Calculated properties

| Compound | Functional | Remark | r(C···N) of the scissile bond in the transition structure [angstrom] | Magnitude of the imaginary frequency at the transition state in the rigid-slab approximation [cm-1] | q_ads(TS), net Bader charge [e] | ZPE(TS) − ZPE(reactant state) [eV] |
|---|---|---|---|---|---|---|
| surface reaction CHNH2_ads → NH2_ads + CH_ads at the Si/Ti-terminated (0001) surface of Ti5Si3 | rev-vdW-DF2 | the program warned about an electronic state | 2.05 | 395 | -1.22 | -0.12 |